compound; method; interfacial energy σ [J/m^2]
Ta on top of BAs(110); r2SCAN; 0.68
CoSi2 on top of Si(110), with B segregated at the interface; r2SCAN; 1.21
RhO2 on β-Ga2O3(001); r2SCAN; 1.87
GdB6 on top of SiGe(110); r2SCAN; 1.26
Zr3Si2 on top of GaSb(001); r2SCAN; 0.21
VZn3 on top of ZnO(10-10); r2SCAN; 1.32
ZrRu on top of Ge(001); r2SCAN; 0.80
RhAs on top of 4H-SiC(0001); r2SCAN; 0.97
Gd3Si5 on AlGaSb2(001); r2SCAN; 0.37
PtSn on top of Si(111); r2SCAN; 0.23
NbSi2 on top of In2AsP(001); r2SCAN; 1.23
Bi on top of BeTe(110); r2SCAN; 0.64